Simulation summary

- clean Si(001)-2×1 with rebonded SB steps, reaction C2H4(g) → C2H4* (addition to dangling bonds; one C atom bonds to each site) at two neighbouring rebonded atoms at a step's foot (bare Si and bare Si), 4.73 nm² cell: RPBE//r²SCAN+rVV10 (remark: not checked against measurements; the steps were kept buckled, though a level form with spins is lower in some methods) adsorption energy before reaction (negative if bound) -0.22 eV
- a-Si3N4 with 4.3 F/nm² and 4.3 NH/nm², reaction Hf(NMe2)4 → Hf(NMe2)3* + NMe2* (opening one of the surface's Si-N bonds; Hf(NMe2)4 = tetrakis(dimethylamido)hafnium), 1.16 nm² cell: ωB97M-V//r²SCAN+rVV10 (remark: r2SCAN+rVV10 missed its lab check on barriers; crowded by its periodic images; its edge-sharing tetrahedra may be unusually reactive; one patch of a glass that a learned potential made; the saddle may be that of another motion; the slab has a lower form) transition-state energy relative to the adsorbed state 0.43 eV, energy of the transition state with respect to the separated reactants -1.10 eV
- H-passivated Si0.5Ge0.5(001)-2×1, except at the reaction site, pseudomorphic to Si with −2.0% in-plane strain, reaction SiH2Cl2(g) → SiH2Cl* + Cl* (dissociative adsorption) at the two atoms of one dimer (bare Ge and bare Ge), 2.36 nm² cell: r²SCAN+rVV10 (remark: not checked against measurements; one random arrangement of the alloy) adsorption energy before reaction (negative if bound) -0.43 eV, ΔE_rxn from the separated reactants to the product -1.58 eV
- 3C-gallium(III) phosphide, P_i center, charge +1, Cs symmetry: RPBE at r²SCAN's lattice (remark: further local modes may be missing) interatomic distance d_P–P from the defect P, averaged over 2 adjacent P atoms (single-k-point calculation, 64-site supercell) 2.201 Å
- OH-terminated amorphous SiO2 (4.1 OH nm⁻²), reaction O-H* + Ru(chd)(CO)3 → O-Ru(CO)3(chd·H)* (Ru(chd)(CO)3 = tricarbonyl(1,3-cyclohexadiene)ruthenium) at a full inhibitor layer of butylphosphonic acid (bound by BuPO3H2 + OH* → PC4H10O3* + H2O; 3.4 per nm²), less one molecule per cell,, 1.45 nm² cell: r²SCAN+rVV10 (remark: one patch of a glass that a learned potential made; the slab has a lower form) r‡(H–C) for the reacting atoms 1.23 Å, r‡(Ru–O) for the reacting atoms 2.80 Å, r‡(O–H) for the reacting atoms 1.46 Å, r‡(Ru–C) for the reacting atoms 2.29 Å
- Ru(0001) (clean surface), ordered monolayer of the sulfonic acid C12H26O3S (R-SO3H → RSO3* + ½ H2, R = dodecyl): rev-vdW-DF2 (remark: not checked against measurements; a small difference, which magnifies errors) grafting energy per additional molecule between grafting densities of 3.17 and 3.97 nm⁻² (negative = favourable) -3.0 eV, grafting energy per additional molecule between grafting densities of 3.97 and 4.54 nm⁻² (negative = favourable) -3.2 eV
- Be-substituted wurtzite Al0.75Sc0.25N, 6.25% on cation sites, with 2.08% of N sites vacant to compensate, stress-free, one quasi-random Al33Sc12Be3N47 cell: LDA longitudinal bulk acoustic wave velocity along the c axis, open circuit 9.05 km/s
- hydroxylated (-111) face of monoclinic-phase HfO2 with singly coordinated OH at 2.3 nm⁻², bridging OH at 2.3 nm⁻² and molecular H2O at 2.3 nm⁻², band of the torsion of OH2 bonded to Hf (3 modes per cell), 1.3 nm² cell: rev-vdW-DF2 (remark: not checked against measurements) infrared band strength per cell for out-of-plane polarisation 24 km/mol
- F-decorated O vacancy near the interface of amorphous Al2O3 on amorphous InGaZn4O7, 1.0 Å into the amorphous InGaZn4O7 from interface 1: HISS (remark: one site in one model; not checked against measurements) E_b(F) at constant q = +1 (vs. free F atom, E_b > 0 means bound) 6.44 eV, binding energy with respect to atomic F (positive = exothermic binding) at E_F = E_C of amorphous InGaZn4O7 5.32 eV
- aqueous [Zn(OH)2(H2O)3], distorted trigonal bipyramidal, singlet: ωB97M-V/SMD//B3LYP-D4 with no outer waters net atomic charge of zinc from intrinsic atomic orbitals 1.54 e, average IAO charge per water ligand 0.05 e, average OH ligand charge (IAO) -0.84 e, IAO partial charge of the most positively charged hydrogen atom 0.431 e
- hexagonal gallium(III) nitride, Ru_i center, net spin 0 μB at charge +2 and 1 μB at charge +1: HISS (remark: one charge is never the lowest (negative U)) mass-weighted displacement ΔQ between charge states +2 and +1 2.47 amu^½ Å, maximum atomic displacement between charge states +2 and +1 0.19 Å
- adsorbate-free Ir (111) facet, Ru atom (in O3Ru; bonded to 3 O, and to Ir of the surface) of reacted RuO4 (split into O3Ru (on Ir) and O (on Ir)), coverage 0.98 per nm²: r²SCAN+rVV10 (remark: other products may be lower) shortest Ru–O bond 1.67 Å, largest bond length d(Ru–O) 1.82 Å, distance from adsorbate Ru to the bonded surface Ir atom 2.57 Å, height above the topmost non-hydrogen atom of the adsorbate-free surface 2.4 Å
- gas-phase dissociative electron attachment e⁻ + GaH3(SMe2) → GaH2(SMe2)⁻ (as loosely held pieces) + H: B2GP-PLYP-D3(BJ)//ωB97X-D3(BJ) (remark: not checked against measurements) thermochemical onset at 0 K 2.74 eV
- RuCl2* → RuCl* + Cl* on the Al-terminated RuAl(100) surface: r²SCAN+rVV10//rev-vdW-DF2 (remark: this method puts whole depositions too far uphill) energy of reaction with all species adsorbed separately -0.35 eV
- Au [Fm-3m], Mn migration by the vacancy mechanism, path: the lowest for long-range travel, on Au's site, paired with a vacancy of Au: RPBE (remark: a rival form or path lies close; the same calculation in PBEsol missed its lab check) volume of migration, defined as +∂E_m/∂p 3.6 Å^3, rate of change of the diffusion barrier with equibiaxial tensile strain in the (111) plane, lowest value over orientations -19 meV/%, strain derivative of the migration barrier for biaxial strain in the (111) plane (tensile positive), maximum over orientations -13 meV/%, lower limit over orientations of the slope of hopping barrier versus tensile strain, uniaxial loading along [100] -43 meV/%, largest (most positive) strain coefficient of the migration energy among orientations, under uniaxial tension along [100] 18 meV/%
- O-vacancy defect in low-density a-InGaZnO4 (4.75 g cm⁻³), 168-atom sample no. 1: r2SCAN (remark: a learned potential made the glass; not checked against measurements) mean relative energy of all O-site configurations, each locally relaxed only, vs. the lowest-energy structure found, charge +2 1.59 eV, spread (standard deviation) of the site energies over all O sites in charge state +2, each locally relaxed 0.66 eV
- AB-type thermal CoAl ALD on Al/Co-terminated CoAl(110) with Co(CH2CHCH2)(CO)3 as pulse A and AlH3(N(CH3)3) as pulse B, doses: 10 Pa for 2 s then 100 Pa for 10 s, with 5 s purges: a mean-field microkinetic model on rev-vdW-DF2 (worse than guessing on published processes) (remark: this model missed its lab check; growth from the precursor alone may be false; the model has no sink for the precursor's carbon, so any that stays limits growth; the cycles deposit an excess of the co-reactant's metal, off the film's composition, with solid Al2O3 favoured; the co-reactant alone keeps depositing its own metal) net growth per cycle (GPC) of Al at 100 °C 1.1e+06 atoms/nm², net growth per cycle (GPC) of Co at 100 °C 0.18 atoms/nm²
- bare (110) face of molybdenum, reaction MoCl5 → MoCl4* + Cl* at a full inhibitor layer of trimethylamine (bound by NMe3 → C3H8N* + ½ H2; 3.3 per nm²), 1.54 nm² cell: r²SCAN+rVV10 (remark: not checked against measurements; the inhibitors move aside, over an unknown barrier) energy of the transition state with respect to the separated reactants -4.44 eV, transition-state energy relative to the adsorbed state 0.04 eV, ΔE_r for forming the adsorbed products from the non-interacting reactants -4.67 eV
- amorphous oxide of In and Zn in the atomic ratio 2:1, In atom (with a share of the trapped electrons; neighbours O at 2.05, 2.18, 2.19 and 2.30 Å; nearest metal In at 2.83 Å; 2.03 Å from the defect) at an O vacancy (charge 0; the missing O was bonded to 3 In; nearest metals In at 1.6 Å, In at 2.0 Å, In at 2.3 Å, In at 3.6 Å and In at 3.6 Å): HSE06 on r²SCAN geometries (remark: such values missed their lab check, which had only other elements; a learned potential made the glass; it may ionize in a larger cell) ¹¹⁵In nuclear quadrupole coupling constant (C_Q) -182 MHz, quadrupole asymmetry parameter η 0.76
- electron-impact fragmentation of TaH2Cl3 gas into the cation TaH2Cl2⁺ and the atomic anion Cl⁻: B2GP-PLYP-D3(BJ)//ωB97X-D3(BJ) (remark: not checked against measurements) thermochemical onset at 0 K 8.37 eV
- C2F3 + Cl⁻ channel of DEA to gaseous C2F3Cl, parent molecule: chlorotrifluoroethylene: PBE0-D3(BJ)//ωB97X-D3(BJ) (remark: not checked against measurements) thermochemical onset at 0 K 0.62 eV
- gas-phase dissociation TiMeCl⁺ → TiCl + CH3⁺: ωB97M-V//ωB97X-D3(BJ) (remark: not checked against measurements) dissociation energy at 0 K 5.13 eV
- two-atom system of uncharged Zn and Se in free space, lowest electronic state found, classical scattering by the repulsive part of the potential, by centre-of-mass energy: scalar-relativistic LDA (remark: not checked against measurements) momentum transfer cross-section σ_mt at a collision energy of 100 eV 3.63 Å², momentum transfer cross-section σ_mt at a collision energy of 300 eV 2.33 Å², momentum transfer cross-section σ_mt at a collision energy of 1000 eV 1.32 Å², momentum transfer cross-section σ_mt at a collision energy of 3000 eV 0.677 Å²
- the reaction Ti(N(CH3)2)2Cp(NH)* → Ti(N(CH3)2)Cp(NH)* + N(CH3)2* on N/Ti-terminated TiN(100): r²SCAN+rVV10//rev-vdW-DF2 (remark: this method puts whole depositions too far uphill) energy of reaction with all species adsorbed separately -0.65 eV